DFT results

LAK on r2SCAN geometries gives an O atom (bonded to 1 In, 1 Ga and 2 Zn at 1.94 to 2.18 Å) in InGaZnO4 (amorphous, low density, 4.75 g/cm³) (undefected host, quenched structure no. 8) (remark: such values missed their lab check; a learned potential made the glass) an electric quadrupole coupling constant C_Q of the O-17 nucleus of -4.47 MHz.